First-principles data

compound, system, method, net unpaired spin inside the atomic Voronoi polyhedron [electrons]
Si, "ruthenium interstitial defect, charge 0, spin 1, about Td symmetry, nucleus: Si with 4 Si at 2.33 to 2.39 Å and 1 Ru at 2.44 Å, 2.44 Å from the atom with the most spin, mean of 4 alike", DD-PBE0 on HSE06 geometries, 0.121